gallium nitride (GaN), As(Ga) defect, charge +1, spin 1/2, about C3v symmetry, nucleus: Ga with 4 N at 1.95 Å, 3.03 Å from the atom with the most spin by r2SCAN on HSE06 geometries (remark: this charge is never the stable one) -> ⁶⁹Ga quadrupole coupling constant 2.38 MHz, Voronoi atomic spin population ρ 0.002 electrons
indium gallium zinc oxide (InGaZnO4) (space group No. 10), Ga(Zn)-V(In) associate, Ga and Zn ordered in rows, charge -1, spin 1/2, on the In site with 6 O at a mean 2.19 Å, about Cs symmetry, nucleus: Ga with 4 O at 1.81 to 1.90 Å, part of the defect, 5.72 Å from the atom with the most spin by r2SCAN on HSE06 geometries -> ⁶⁹Ga quadrupole coupling constant -12.2 MHz, Voronoi atomic spin population ρ 0.000 electrons
beta-Ga2O3 (space group C2/m), As on O's site, charge 0, spin 1/2, on the O site with 3 Ga at a mean 1.91 Å, about Cs symmetry, nucleus: Ga with 3 O at 1.83 to 1.84 Å and 1 As at 2.26 Å, 2.26 Å from the atom with the most spin by DD-PBE0 on HSE06 geometries (remark: this charge is never the stable one) -> ⁶⁹Ga quadrupole coupling constant -6.32 MHz, Voronoi atomic spin population ρ 0.011 electrons
4H-SiC, Ga(Si) defect, 4H polytype, charge 0, spin 1/2, on the hexagonal site of Si, about C1 symmetry, nucleus: Ga with 4 C at 1.98 to 2.06 Å, part of the defect, 2.06 Å from the atom with the most spin by DD-PBE0 on HSE06 geometries -> ⁶⁹Ga quadrupole coupling constant 26.0 MHz, Voronoi atomic spin population ρ 0.025 electrons